First-principles data

1. pristine tungsten (110) substrate, Si atom (in ClSi; bonded to Cl, and to 4 W of the surface) of reacted SiCl2 (split into ClSi (on W) and Cl (on W)), 0.88 nm⁻² coverage: r2SCAN+rVV10 (remark: other products may be lower) Si–Cl bond length 2.05 Å, min. Si-W bond length (to surface) 2.42 Å, longest adsorbate–surface Si–W bond 2.86 Å, height relative to the topmost heavy atom of the surface before adsorption 1.8 Å